When a surface O atom (bonded to H and Si, and to Zr of the adsorbate; 3.4 Å below the adsorbate-free surface's top heavy atom) beside intact adsorbed ZrCl4 on α-cristobalite SiO2 (101) with a trimethylsiloxy grafting density of 2.4 nm⁻² and a surface OH density of 2.4 nm⁻² (coverage 0.61 × 10¹⁴ cm⁻²) is calculated with HSE06 ΔSCF on r2SCAN+rVV10 geometries (remark: its lab check passed, but had no case like this; one of several forms of this termination), the O 1s binding energy (referenced to the vacuum level of the adsorbate-free surface, calibrated to one measured line) is 538.84 eV and the ΔBE(O 1s) vs. the substrate peak is 1.61 eV.